Simulation summary

According to r2SCAN + SOC, BaCaZnP2 [Cmc21] (remark: The undoped crystal's own electrons and holes change the coefficient by 10 μV/K or more up to 10¹⁸ per cm³ at 900 K, and the second set's often at heavier doping and lower temperature too. Those values hang on the gap, and on giving electrons and holes the same relaxation time. r2SCAN usually makes a gap too narrow. HSE06 gives these bands a gap of 1.18 eV) has an undoped conductivity σ along lattice vector a divided by scattering time τ at 600 K of 0.0021 ×10¹⁸ per Ω m s, an undoped conductivity σ along lattice vector a divided by scattering time τ at 900 K of 0.066 ×10¹⁸ per Ω m s, an undoped electrical conductivity over relaxation time along the b axis at 600 K of 0.00040 ×10¹⁸ per Ω m s, an undoped electrical conductivity over relaxation time along the b axis at 900 K of 0.012 ×10¹⁸ per Ω m s, a conductivity-to-relaxation-time ratio (undoped, c direction, 600 K) of 0.0012 ×10¹⁸ per Ω m s and a conductivity-to-relaxation-time ratio (undoped, c direction, 900 K) of 0.034 ×10¹⁸ per Ω m s.
At the r2SCAN + SOC level, Sc4C3 [I-43d] (remark: The undoped crystal's own electrons and holes change the coefficient by 10 μV/K or more up to 10¹⁸ per cm³ at 600 K and up to 10¹⁹ at 900 K, and the second set's often at heavier doping and lower temperature too. Those values hang on the gap, and on giving electrons and holes the same relaxation time. r2SCAN usually makes a gap too narrow. HSE06 gives these bands a gap of 1.01 eV) shows an intrinsic σ/τ at room temperature of 3.7e-05 ×10¹⁸ per Ω m s, an intrinsic σ/τ at 600 K of 0.032 ×10¹⁸ per Ω m s and an intrinsic σ/τ at 900 K of 0.44 ×10¹⁸ per Ω m s.
According to r2SCAN + SOC, ordered CdTe$_{0.25}$S$_{0.75}$ [R3m] (remark: The undoped crystal's own electrons and holes change the coefficient by 10 μV/K or more up to 10¹⁹ per cm³ at 300 K, up to 10¹⁹ at 600 K and up to 10²⁰ at 900 K, and the second set's often at heavier doping and lower temperature too. Those values, of which some even have their sign reversed, hang on the gap, and on giving electrons and holes the same relaxation time. r2SCAN usually makes a gap too narrow. HSE06 gives these bands a gap of 0.37 eV) has an intrinsic σ/τ at room temperature of 0.49 ×10¹⁸ per Ω m s, an intrinsic σ/τ at 600 K of 1.4 ×10¹⁸ per Ω m s and an intrinsic σ/τ at 900 K of 2.6 ×10¹⁸ per Ω m s.
According to r2SCAN + SOC, RhBO3 [R-3c] (remark: The undoped crystal's own electrons and holes change the coefficient by 10 μV/K or more up to 10¹⁸ per cm³ at 900 K, and the second set's often at heavier doping and lower temperature too. Those values hang on the gap, and on giving electrons and holes the same relaxation time. r2SCAN usually makes a gap too narrow. HSE06 gives these bands a gap of 3.13 eV) has an undoped conductivity σ along lattice vector a divided by scattering time τ at 900 K of 0.0020 ×10¹⁸ per Ω m s and a conductivity-to-relaxation-time ratio (undoped, c direction, 900 K) of 0.0021 ×10¹⁸ per Ω m s.
According to r2SCAN + SOC, InNOZn [Pmc2$_{1}$] (remark: The undoped crystal's own electrons and holes change the coefficient by 10 μV/K or more up to 10¹⁸ per cm³ at 300 K, up to 10¹⁹ at 600 K and up to 10²⁰ at 900 K, and the second set's often at heavier doping and lower temperature too. Those values, of which some even have their sign reversed, hang on the gap, and on giving electrons and holes the same relaxation time. r2SCAN usually makes a gap too narrow. HSE06 gives these bands a gap of 1.10 eV) has an intrinsic σ/τ at room temperature of 0.060 ×10¹⁸ per Ω m s, an intrinsic σ/τ at 600 K of 0.78 ×10¹⁸ per Ω m s and an intrinsic σ/τ at 900 K of 2.2 ×10¹⁸ per Ω m s.
At the r2SCAN + SOC level, stannite CdCu$_{2}$GeTe$_{4}$ (remark: The undoped crystal's own electrons and holes change the coefficient by 10 μV/K or more up to 10¹⁹ per cm³ at 300 K, up to 10²⁰ at 600 K and up to 10²⁰ at 900 K, and the second set's often at heavier doping and lower temperature too. Those values, of which some even have their sign reversed, hang on the gap, and on giving electrons and holes the same relaxation time. r2SCAN usually makes a gap too narrow. HSE06 gives these bands a gap of 0.48 eV) shows an undoped conductivity σ along lattice vector a divided by scattering time τ at room temperature of 0.91 ×10¹⁸ per Ω m s, an undoped conductivity σ along lattice vector a divided by scattering time τ at 600 K of 2.9 ×10¹⁸ per Ω m s, an undoped conductivity σ along lattice vector a divided by scattering time τ at 900 K of 5.5 ×10¹⁸ per Ω m s, a conductivity-to-relaxation-time ratio (undoped, c direction, 300 K) of 0.87 ×10¹⁸ per Ω m s, a conductivity-to-relaxation-time ratio (undoped, c direction, 600 K) of 2.7 ×10¹⁸ per Ω m s and a conductivity-to-relaxation-time ratio (undoped, c direction, 900 K) of 4.9 ×10¹⁸ per Ω m s.
At the HSE06 + SOC level, Hf$_{2}$N$_{2}$S [P-3m1] shows an intrinsic σ/τ at 900 K of 8e-05 ×10¹⁸ per Ω m s.
According to HSE06 + SOC, Ga$_{2}$P$_{2}$Sr [R-3m] has an undoped conductivity σ along lattice vector a divided by scattering time τ at room temperature of 3.4e-05 ×10¹⁸ per Ω m s, an undoped conductivity σ along lattice vector a divided by scattering time τ at 600 K of 0.022 ×10¹⁸ per Ω m s, an undoped conductivity σ along lattice vector a divided by scattering time τ at 900 K of 0.24 ×10¹⁸ per Ω m s, a conductivity-to-relaxation-time ratio (undoped, c direction, 300 K) of 6.6e-05 ×10¹⁸ per Ω m s, a conductivity-to-relaxation-time ratio (undoped, c direction, 600 K) of 0.039 ×10¹⁸ per Ω m s and a conductivity-to-relaxation-time ratio (undoped, c direction, 900 K) of 0.41 ×10¹⁸ per Ω m s.
At the HSE06 + SOC level, CaSb$_{2}$Zn$_{2}$ [P-3m1] shows an intrinsic σ/τ at room temperature of 0.0068 ×10¹⁸ per Ω m s, an intrinsic σ/τ at 600 K of 0.33 ×10¹⁸ per Ω m s and an intrinsic σ/τ at 900 K of 1.6 ×10¹⁸ per Ω m s.
According to HSE06 + SOC, N$_{6}$Sc$_{5}$Y [C2/m] has a σ/τ in the direction of maximum conductivity at zero doping and T = 600 K of 0.00089 ×10¹⁸ per Ω m s, a σ/τ in the direction of maximum conductivity at zero doping and T = 900 K of 0.036 ×10¹⁸ per Ω m s, an undoped conductivity-to-relaxation-time ratio in the second most conductive principal direction at 600 K of 0.00089 ×10¹⁸ per Ω m s, an undoped conductivity-to-relaxation-time ratio in the second most conductive principal direction at 900 K of 0.036 ×10¹⁸ per Ω m s, an intrinsic conductivity per relaxation time σ/τ at 600 K along the least conductive axis of 0.00088 ×10¹⁸ per Ω m s and an intrinsic conductivity per relaxation time σ/τ at 900 K along the least conductive axis of 0.036 ×10¹⁸ per Ω m s.
At the r2SCAN + SOC level, ordered CdSe$_{0.5}$S$_{0.5}$ [P-4m2] shows an intrinsic σ/τ at 900 K of 0.0036 ×10¹⁸ per Ω m s.
At the r2SCAN + SOC level, AsSbSnZn [Cc] (remark: The undoped crystal's own electrons and holes change the coefficient by 10 μV/K or more up to 10¹⁸ per cm³ at 300 K, up to 10¹⁹ at 600 K and up to 10¹⁹ at 900 K, and the second set's often at heavier doping and lower temperature too. Those values, of which some even have their sign reversed, hang on the gap, and on giving electrons and holes the same relaxation time. r2SCAN usually makes a gap too narrow. HSE06 gives these bands a gap of 0.45 eV) shows a σ/τ in the direction of maximum conductivity at zero doping and T = 300 K of 0.13 ×10¹⁸ per Ω m s, a σ/τ in the direction of maximum conductivity at zero doping and T = 600 K of 0.75 ×10¹⁸ per Ω m s, a σ/τ in the direction of maximum conductivity at zero doping and T = 900 K of 2.0 ×10¹⁸ per Ω m s, an undoped conductivity-to-relaxation-time ratio in the second most conductive principal direction at room temperature of 0.077 ×10¹⁸ per Ω m s, an undoped conductivity-to-relaxation-time ratio in the second most conductive principal direction at 600 K of 0.47 ×10¹⁸ per Ω m s and an undoped conductivity-to-relaxation-time ratio in the second most conductive principal direction at 900 K of 1.3 ×10¹⁸ per Ω m s.